Computed values

Q: What does PBEsol give for Ti substituting for W at the (211) twin boundary in C11b WSi2 (one solute atom per 0.85 nm²) (remark: not checked against measurements)?
A: The segregation energy from a substitutional site in bulk WSi2 (negative if bound) (most stable site) is -0.38 eV.

Q: What does r²SCAN give for Cl_Si substitutional defect at the coincidence-site interface of tetragonal-phase WSi2(110) and Ti-terminated TiN(111) (substitution at the most compressed Si site, coverage one solute per 0.71 nm², 4 and 9 surface cells matched, relative rotation 0.2°, TiN strained 1.2% and 0.4%) (remark: not checked against measurements; an idealized interface, with no sites tried inside the TiN)?
A: The segregation energy from a substitutional site in bulk WSi2 (negative if bound) is -1.57 eV.